{"compound": "trigonal ReTm₂Ba₃O₉", "space_group": "P3̄m1, No. 164", "method": "DFT-HSE06", "remark": "4f levels left out", "theoretical electronic band gap [eV]": 1.17}
{"compound": "tetragonal Cu₂PtFe", "space_group": "I4̄m2, No. 119", "method": "DFT-r2SCAN", "absolute local spin moment on Fe including SOC [μ_B]": 3.31, "absolute local spin moment on Pt including SOC [μ_B]": 0.31, "total spin moment (SOC included) [μB per formula unit]": 3.66}
{"compound": "orthorhombic Al₇Cu₅Sr", "space_group": "Imm2, No. 44", "method": "DFT-r2SCAN", "density of electronic states at εF [per eV per atom]": 0.23}
{"compound": "orthorhombic NiSc₂P", "space_group": "Amm2, No. 38", "method": "DFT-r2SCAN", "free-carrier plasma frequency [eV]": 3.00, "rms electron group velocity at EF [×10⁵ m/s]": 3.52, "product of resistivity and mean free path [×10⁻¹⁶ Ω m²]": 20.4, "smallest intraband plasma frequency [eV]": 2.08, "maximum plasma frequency [eV]": 4.11, "best-axis ρλ [×10⁻¹⁶ Ω m²]": 11.7}
{"compound": "monoclinic RhCd₂K₃O₆", "space_group": "C2/m, No. 12", "method": "DFT-r2SCAN", "Cd 4d PDOS at EF (states/eV/Cd atom)": 0.015, "Rh 4d PDOS at EF (states/eV/Rh atom)": 0.97, "O 2p PDOS at EF (states/eV/O atom)": 0.15}
{"compound": "monoclinic ScBi₂Tl₃S₆", "space_group": "C2/m, No. 12", "method": "r2SCAN+rVV10", "Sc–S nearest-neighbor distance [angstrom]": 2.62, "Bi–S nearest-neighbor distance [angstrom]": 2.81, "Tl–S nearest-neighbor distance [angstrom]": 3.14}
{"compound": "tetragonal Zn₂Ni₃Fe", "space_group": "P4/mmm, No. 123", "method": "DFT-r2SCAN", "modulus of rigidity (G) [GPa]": 60.7, "tensile modulus [GPa]": 163, "Poisson ratio": 0.34, "crystallographic density Dx [g/cm^3]": 8.73, "bulk modulus of elasticity [GPa]": 169, "Ranganathan–Ostoja-Starzewski anisotropy index": 3.1}
{"compound": "monoclinic ScRbAs₂O₇", "space_group": "P2₁/c, No. 14", "method": "DFT-HSE06", "theoretical electronic band gap [eV]": 5.84}